Simulation summary

ScHf5 [P-62m] by r²SCAN → DOS near E_F (about ±0.2 eV) 0.599 states/eV per atom
fcc Pd, (001) face, 9.7 Å thick by GGA-PBE → DOS near E_F (about ±0.2 eV) 2.005 states/eV per atom
YTaSi2 [Pmc2_1], (010) face, 10.6 Å thick by RPBE → DOS near E_F (about ±0.2 eV) 0.590 states/eV per atom
Os [P6_3/mmc] by rev-vdW-DF2 → DOS near E_F (about ±0.2 eV) 0.583 states/eV per atom, mean carrier speed at the Fermi energy 8.037 10⁵ m/s
MnFe2Ni9 [P-3m1], (0001) surface, 12.1 Å film by GGA-PBEsol → DOS near E_F (about ±0.2 eV) 0.854 states/eV per atom, spin polarisation near the Fermi level -54.15 %, max. atomic spin moment m_s 3.021 Bohr magnetons
rock-salt TiN, (001) face, 12.7 Å thick by GGA-PBEsol → DOS near E_F (about ±0.2 eV) 0.367 states/eV per atom
WMoVS6 [Cm], ultrathin sheet, thickness of 2 layers by DFT-LDA → DOS near E_F (about ±0.2 eV) 0.403 states/eV per atom
HfZrTiN3 [Imm2], (010) face, 9.0 Å thick by r²SCAN+rVV10 (remark: doubtful) → DOS near E_F (about ±0.2 eV) 0.441 states/eV per atom
L12 FePd3 [Pm-3m], (111) face, 4.5 Å thick by LDA (VWN) → DOS near E_F (about ±0.2 eV) 1.088 states/eV per atom, spin polarisation near the Fermi level -56.50 %, max. atomic spin moment m_s 3.302 Bohr magnetons
TiVO4 [Pc], (010) face, 13.7 Å thick by GGA-PBEsol → DOS near E_F (about ±0.2 eV) 0.314 states/eV per atom, spin polarisation near the Fermi level 98.80 %, max. atomic spin moment m_s 0.984 Bohr magnetons
HfSeTe [P3m1], ultrathin sheet, 1L by DFT-LDA → DOS near E_F (about ±0.2 eV) 0.238 states/eV per atom
LaTiAl4 [P6/mmm], (11-20) face, 4.5 Å thick by GGA-PBEsol (remark: doubtful) → DOS near E_F (about ±0.2 eV) 0.780 states/eV per atom
Re3Co [P63/mmc], (10-10) surface, 13.8 Å film by r²SCAN+rVV10 → DOS near E_F (about ±0.2 eV) 0.897 states/eV per atom
Nb4CrN5 [I4/mmm] by r²SCAN (remark: not the ground state) → DOS near E_F (about ±0.2 eV) 0.410 states/eV per atom, spin polarisation near the Fermi level 7.29 %, max. atomic spin moment m_s 2.441 Bohr magnetons
CoNiAl2 [P2_1], (001) face, 4.6 Å thick by r²SCAN → DOS near E_F (about ±0.2 eV) 0.714 states/eV per atom
L1₀-ordered AuAg, (110) face, 8.2 Å thick by PW91 → DOS near E_F (about ±0.2 eV) 0.314 states/eV per atom